Simulation summary

ZrO₂ in the tetragonal P42/nmc phase with 6.25% cerium substitution on the cation sublattice, on a (111) polar-phase template at +2% epitaxial strain, in its own energetically favored orientation, one Zr₃₀Ce₂O₆₄ quasirandom configuration / r2SCAN+rVV10 / volume per cation site 34.75 Å³ / σin-plane, mean (+ tensile, − compressive) 3.8 GPa